First-principles data

| formula | symmetry | functional | excess enthalpy over a mechanical mixture of Cm Ge6TeSe5 and Cm Ge6TeS5 [meV per atom] |
|---|---|---|---|
| Ge6TeSe3S2 | P1, #1 | PBEsol | 2.474 |
| Ge6TeSeS4 | Cm, #8 | PBEsol | 2.564 |